Computed values

[DFT-PBEsol] ordered ZnIn₀.₅Ga₀.₅PO (Pm, monoclinic), 2/2 SL: density of states within about 0.4 eV of the Fermi level = 0.113 states/eV per atom
[DFT-PBEsol] Zr₈MnNi (C2/m, monoclinic), 2/2 SL: density of states within about 0.4 eV of the Fermi level = 1.123 states/eV per atom
[GFN1-xTB (tight binding)] WNbSe2S2 (P3m1), 4 + 4 superlattice: density of states within about 0.4 eV of the Fermi level = 0.599 states/eV per atom
[LDA (VWN)] zinc-blende gallium bismide: density of states within about 0.4 eV of the Fermi level = 0.141 states/eV per atom
[DFT-PBEsol] FeReAu2Ga4 (P2/m), 2 + 2 superlattice: density of states within about 0.4 eV of the Fermi level = 0.585 states/eV per atom, spin polarisation near the Fermi level = -23.73 %, largest spin moment on one atom = 1.494 μB
[DFT (LDA)] TiCuAu (P6/mmm, hexagonal), 1/1 SL: density of states within about 0.4 eV of the Fermi level = 0.744 states/eV per atom
[DFT (r2SCAN)] BaSrAu2Si2 (P-6m2), 2 + 2 superlattice: density of states within about 0.4 eV of the Fermi level = 0.557 states/eV per atom
[LAK] Mg₂LiY (P4/mmm, tetragonal), 1/1 SL: density of states within about 0.4 eV of the Fermi level = 0.686 states/eV per atom
[DFT (r2SCAN)] ordered LaPd₂SbAs₀.₅P₀.₅ (P-4m2, tetragonal), 1/1 SL: density of states within about 0.4 eV of the Fermi level = 0.360 states/eV per atom
[DFT (LDA)] LaNiSiN (P4/nmm, tetragonal): density of states within about 0.4 eV of the Fermi level = 0.465 states/eV per atom
[DFT (r2SCAN)] RhPb₂ (Cmce, orthorhombic): density of states within about 0.4 eV of the Fermi level = 0.471 states/eV per atom
[N12] MgY₃C (Pm-3m, cubic): density of states within about 0.4 eV of the Fermi level = 1.020 states/eV per atom
[DFT-PBEsol] AuAlZn (P4/nmm, tetragonal), 3/3 SL: density of states within about 0.4 eV of the Fermi level = 0.340 states/eV per atom
[DFT (r2SCAN)] Cs2Cd2SbBi (P4mm) (remark: doubtful: the k-mesh, or the interpolation on it, may be too coarse): density of states within about 0.4 eV of the Fermi level = 0.120 states/eV per atom
[optB88-vdW] Ba₂Au₃Al₄As (P-4m2, tetragonal): density of states within about 0.4 eV of the Fermi level = 0.507 states/eV per atom
[DFT-PBEsol] PtCo₄ (I4/m, tetragonal): density of states within about 0.4 eV of the Fermi level = 1.167 states/eV per atom, spin polarisation near the Fermi level = -54.18 %, largest spin moment on one atom = 1.664 μB
[hybrid DFT (HSE06)] La2Y2GePTe2 (Cmm2), 2 + 2 superlattice: density of states within about 0.4 eV of the Fermi level = 0.239 states/eV per atom
[DFT-PBEsol] HfMn2Co2Zn (Imm2), 1 + 1 superlattice (remark: not the ground state): density of states within about 0.4 eV of the Fermi level = 1.068 states/eV per atom, spin polarisation near the Fermi level = 8.22 %, shear modulus (Hill average) = 83.07 GPa, Young's modulus (Hill average) = 218.3 GPa, highest zone-centre vibration of the computed cell = 361.3 cm⁻¹, largest spin moment on one atom = 1.109 μB
[DFT-PBEsol] YNi₂Sb (P6₃/mmc, hexagonal): density of states within about 0.4 eV of the Fermi level = 0.645 states/eV per atom
[DFT (r2SCAN)] WMoRu2 (P4/mmm): density of states within about 0.4 eV of the Fermi level = 0.938 states/eV per atom
[SCAN] MoSi2-type Ti₂Zn: density of states within about 0.4 eV of the Fermi level = 0.771 states/eV per atom
[hybrid DFT (HSE06)] ordered ScIr₂Sn₀.₅Ge₀.₅ (P4/mmm, tetragonal), 1/1 SL: density of states within about 0.4 eV of the Fermi level = 0.193 states/eV per atom
[MS-PBEl] SrAuSi (P-6m2, hexagonal): density of states within about 0.4 eV of the Fermi level = 0.503 states/eV per atom
[DFT (LDA)] WC-type TaC (P-6m2): density of states within about 0.4 eV of the Fermi level = 0.750 states/eV per atom
[DFT-PBEsol] Sr2CdNBi (P4/mmm): density of states within about 0.4 eV of the Fermi level = 0.200 states/eV per atom
[DFT-PBEsol] GeSiC (I-4m2, tetragonal): density of states within about 0.4 eV of the Fermi level = 0.196 states/eV per atom
[MS1] W3Au (Pm-3n): density of states within about 0.4 eV of the Fermi level = 0.667 states/eV per atom
[hybrid DFT (HSE06)] ordered Al₀.₅Ga₀.₅ (Amm2, orthorhombic), 1/1 SL: density of states within about 0.4 eV of the Fermi level = 0.323 states/eV per atom
[OFR2] NiIr₂Si₂ (P-3m1, trigonal): density of states within about 0.4 eV of the Fermi level = 0.455 states/eV per atom
[DFT (r2SCAN)] NbVCr₄ (F-43m, cubic), 1/1 SL: density of states within about 0.4 eV of the Fermi level = 1.107 states/eV per atom
[optB88-vdW] HfRuGe (P-6m2, hexagonal): density of states within about 0.4 eV of the Fermi level = 0.691 states/eV per atom
[hybrid DFT (HSE06)] ordered HfZrCSe₀.₅S₀.₅ (P-6m2, hexagonal), 1/1 SL: density of states within about 0.4 eV of the Fermi level = 0.174 states/eV per atom